Computed values

Hf<sub>2</sub>S (space group P6<sub>3</sub>/mmc, hexagonal) / DFT-r2SCAN / 5d orbital population per Hf atom (occupied states): 3.0 / occupied Hf 5d band center relative to the Fermi level: -2.60 eV / 3p orbital population per S atom (occupied states): 4.5 / occupied S 3p band center relative to the Fermi level: -5.89 eV
ZrGa<sub>2</sub>Al<sub>6</sub> (space group C2/m, monoclinic) / DFT-r2SCAN / 3p orbital population per Al atom (occupied states): 2.0 / occupied Al 3p band center relative to the Fermi level: -4.21 eV
RbNaNpBr<sub>6</sub> (space group P-31c, trigonal) / r2SCAN+U / 4p orbital population per Rb atom (occupied states): 6.0 / VBM-referenced center of mass of the occupied Rb 4p partial DOS: -9.08 eV / 6d orbital population per Np atom (occupied states): 2.2 / 5f orbital population per Np atom (occupied states): 3.8 / VBM-referenced center of mass of the occupied Np 5f partial DOS: -0.87 eV / 4p orbital population per Br atom (occupied states): 5.4
Na<sub>2</sub>PbF<sub>6</sub> (space group P-31m, trigonal) / DFT-r2SCAN / 6s orbital population per Pb atom (occupied states): 0.8 / VBM-referenced center of mass of the occupied Pb 6s partial DOS: -5.46 eV / 6p orbital population per Pb atom (occupied states): 0.7 / VBM-referenced center of mass of the occupied Pb 6p partial DOS: -2.29 eV / 2p orbital population per F atom (occupied states): 5.6 / VBM-referenced center of mass of the occupied F 2p partial DOS: -0.83 eV
ZnCrO<sub>3</sub> (space group C2/c, monoclinic) / r2SCAN+U / 3d orbital population per Zn atom (occupied states): 9.9 / VBM-referenced center of mass of the occupied Zn 3d partial DOS: -5.41 eV / 3d orbital population per Cr atom (occupied states): 3.9 / VBM-referenced center of mass of the occupied Cr 3d partial DOS: -3.52 eV / 2p orbital population per O atom (occupied states): 5.0 / VBM-referenced center of mass of the occupied O 2p partial DOS: -3.84 eV
Ca3Mg4Rh4 (space group Immm) / DFT-r2SCAN / 4d orbital population per Rh atom (occupied states): 9.0 / occupied Rh 4d band center relative to the Fermi level: -1.68 eV
Cs<sub>2</sub>PuCl<sub>5</sub> (space group Pnma, orthorhombic) / r2SCAN+U / 5p orbital population per Cs atom (occupied states): 6.0 / VBM-referenced center of mass of the occupied Cs 5p partial DOS: -7.65 eV / 6d orbital population per Pu atom (occupied states): 1.8 / 5f orbital population per Pu atom (occupied states): 5.2 / VBM-referenced center of mass of the occupied Pu 5f partial DOS: -0.54 eV / 3p orbital population per Cl atom (occupied states): 5.5
C12H19N3O2 (space group P-1) / r2SCAN+rVV10 / 2p orbital population per N atom (occupied states): 3.5 / VBM-referenced center of mass of the occupied N 2p partial DOS: -4.48 eV
La<sub>2</sub>MgIr<sub>3</sub>Sb<sub>4</sub> (space group P-4m2, tetragonal) / DFT-r2SCAN / 5d orbital population per La atom (occupied states): 2.2 / occupied La 5d band center relative to the Fermi level: -2.56 eV / 4f orbital population per La atom (occupied states): 0.2 / occupied La 4f band center relative to the Fermi level: -1.61 eV / 5d orbital population per Ir atom (occupied states): 8.3 / occupied Ir 5d band center relative to the Fermi level: -2.79 eV
LaAg<sub>2</sub>Al<sub>10</sub> (space group Fmmm, orthorhombic) / DFT-r2SCAN / 3p orbital population per Al atom (occupied states): 2.1 / occupied Al 3p band center relative to the Fermi level: -4.16 eV
ZrTaAlC (space group P-3m1, trigonal) / DFT-r2SCAN / 4d orbital population per Zr atom (occupied states): 2.9 / occupied Zr 4d band center relative to the Fermi level: -2.42 eV / 5d orbital population per Ta atom (occupied states): 3.9 / occupied Ta 5d band center relative to the Fermi level: -3.29 eV / 3p orbital population per Al atom (occupied states): 2.2 / occupied Al 3p band center relative to the Fermi level: -2.64 eV
LaNi<sub>2</sub>BiAs (space group P4/nmm, tetragonal) / DFT-r2SCAN / 5d orbital population per La atom (occupied states): 2.3 / occupied La 5d band center relative to the Fermi level: -2.91 eV / 4f orbital population per La atom (occupied states): 0.2 / occupied La 4f band center relative to the Fermi level: -1.85 eV / 3d orbital population per Ni atom (occupied states): 8.9 / occupied Ni 3d band center relative to the Fermi level: -1.87 eV
La<sub>3</sub>Au<sub>2</sub>Sn<sub>4</sub> (space group C2/m, monoclinic) / DFT-r2SCAN / 5d orbital population per La atom (occupied states): 2.1 / occupied La 5d band center relative to the Fermi level: -2.18 eV / 4f orbital population per La atom (occupied states): 0.2 / occupied La 4f band center relative to the Fermi level: -1.70 eV / 5d orbital population per Au atom (occupied states): 9.6 / occupied Au 5d band center relative to the Fermi level: -4.99 eV
TaNb<sub>4</sub>S<sub>8</sub> (space group P6<sub>3</sub>/mmc, hexagonal) / DFT-r2SCAN / 5d orbital population per Ta atom (occupied states): 3.8 / 4d orbital population per Nb atom (occupied states): 4.2 / 3p orbital population per S atom (occupied states): 4.4 / occupied S 3p band center relative to the Fermi level: -4.20 eV
ZrTiCoPd (space group P4mm, tetragonal) / DFT-r2SCAN / 4d orbital population per Zr atom (occupied states): 3.1 / occupied Zr 4d band center relative to the Fermi level: -1.95 eV / 3d orbital population per Ti atom (occupied states): 2.9 / occupied Ti 3d band center relative to the Fermi level: -2.41 eV / 3d orbital population per Co atom (occupied states): 7.8 / occupied Co 3d band center relative to the Fermi level: -2.46 eV
TiPt<sub>2</sub>Zn<sub>2</sub> (space group Cmmm, orthorhombic) / DFT-r2SCAN / 3d orbital population per Ti atom (occupied states): 2.9 / occupied Ti 3d band center relative to the Fermi level: -2.23 eV / 5d orbital population per Pt atom (occupied states): 9.1 / occupied Pt 5d band center relative to the Fermi level: -3.85 eV / 3d orbital population per Zn atom (occupied states): 10 / occupied Zn 3d band center relative to the Fermi level: -7.84 eV
W<sub>4</sub>BeB<sub>3</sub> (space group Pmm2, orthorhombic) / DFT-r2SCAN / 5d orbital population per W atom (occupied states): 4.9 / occupied W 5d band center relative to the Fermi level: -4.06 eV / 2p orbital population per B atom (occupied states): 2.6 / occupied B 2p band center relative to the Fermi level: -5.75 eV
La<sub>3</sub>Ag<sub>8</sub>Zn<sub>3</sub> (space group C2/m, monoclinic) / DFT-r2SCAN / 3d orbital population per Zn atom (occupied states): 10 / occupied Zn 3d band center relative to the Fermi level: -7.47 eV
Gd<sub>2</sub>OS<sub>2</sub> (space group P2<sub>1</sub>/c, monoclinic) / DFT-r2SCAN / 3p orbital population per S atom (occupied states): 4.7 / VBM-referenced center of mass of the occupied S 3p partial DOS: -1.70 eV
SrMnIrO<sub>6</sub> (space group P312, trigonal) / r2SCAN+U / 3d orbital population per Mn atom (occupied states): 4.8 / VBM-referenced center of mass of the occupied Mn 3d partial DOS: -4.31 eV / 5d orbital population per Ir atom (occupied states): 6.0 / VBM-referenced center of mass of the occupied Ir 5d partial DOS: -5.00 eV / 2p orbital population per O atom (occupied states): 4.9 / VBM-referenced center of mass of the occupied O 2p partial DOS: -3.28 eV
Hf<sub>2</sub>ZnGa<sub>3</sub> (space group Cmmm, orthorhombic) / DFT-r2SCAN / 4p orbital population per Ga atom (occupied states): 2.3 / occupied Ga 4p band center relative to the Fermi level: -3.48 eV
Fe<sub>3</sub>Pu(BO<sub>3</sub>)<sub>4</sub> (space group C2, monoclinic) / r2SCAN+U / 3d orbital population per Fe atom (occupied states): 5.6 / VBM-referenced center of mass of the occupied Fe 3d partial DOS: -7.29 eV / 6d orbital population per Pu atom (occupied states): 1.1 / VBM-referenced center of mass of the occupied Pu 6d partial DOS: -5.07 eV / 5f orbital population per Pu atom (occupied states): 5.2 / VBM-referenced center of mass of the occupied Pu 5f partial DOS: -0.59 eV
PrCo4B (space group P6/mmm) / DFT-r2SCAN / 5d orbital population per Pr atom (occupied states): 2.5 / occupied Pr 5d band center relative to the Fermi level: -2.86 eV / 3d orbital population per Co atom (occupied states): 7.8 / occupied Co 3d band center relative to the Fermi level: -2.35 eV / 2p orbital population per B atom (occupied states): 2.7 / occupied B 2p band center relative to the Fermi level: -3.95 eV
Hf<sub>3</sub>PtCu<sub>2</sub>Zn<sub>3</sub> (space group P-62m, hexagonal) / DFT-r2SCAN / 3d orbital population per Zn atom (occupied states): 9.9 / occupied Zn 3d band center relative to the Fermi level: -7.30 eV